{"compound": "α-cristobalite SiO2(101) slab bearing 4.9 single silanols (≡Si-OH) per square nanometer of surface", "system": "band of the O-H stretch of weakly hydrogen-bonded OH bonded to Si (one mode per cell) at the reacting site before the step Y-O-H* + HfCl4 → Y-O-HfCl3* + HCl (earlier: YCp3 binds at O-H and loses Cp as CpH, then H2O replaces the grafted group's Cp with OH, releasing CpH (twice)), 1.6 nm² cell", "method": "r2SCAN+rVV10", "remark": "not checked against measurements; one OH had gained or lost an atom beforehand, which the equation doesn't show; noisy force constants", "infrared band strength per cell for out-of-plane polarisation [km/mol]": 14}